Task: estimate the PBEsol result for orthorhombic Pd5AuCu4 (Amm2, #38).
Answer: transverse acoustic velocity v_T in polycrystalline form 2.096 km s⁻¹ and Debye temperature derived from elastic moduli 295.2 K

Task: estimate the PBEsol result for monoclinic MgCu2SiSe3Te (Cm, #8).
Answer: transverse acoustic velocity v_T in polycrystalline form 2.159 km s⁻¹ and Debye temperature derived from elastic moduli 254.2 K